According to rev-vdW-DF2, the reaction of Ni(acac)2* with H* to form Ni(acac)* and Hacac* on the Ni(111) surface (Hacac: acetylacetone (enol), acac: acetylacetonate) (remark: close to its periodic image, so may depend on the cell's size; the saddle is only one stage's, and another may be higher; DFT didn't follow the whole path) has a Ni-O distance in the transition state (breaking bond) of 2.45 Å, a O-H distance in the transition state (forming bond) of 0.99 Å, a magnitude of the transition state's imaginary frequency (rigid slab) of 52 cm-1, a net Bader charge on the adsorbate in the transition state of -0.51 e and a zero-point correction to the forward barrier of 0.09 eV.
According to rev-vdW-DF2, the reaction Ni(acac)2* → Ni(acac)* + acac* on Ni/Si-terminated NiSi(111) (acac: acetylacetonate) (remark: DFT didn't follow the whole path) has a Ni-O distance in the transition state (breaking bond) of 1.95 Å, a magnitude of the transition state's imaginary frequency (rigid slab) of 61 cm-1, a net Bader charge on the adsorbate in the transition state of -1.71 e and a zero-point correction to the forward barrier of -0.03 eV.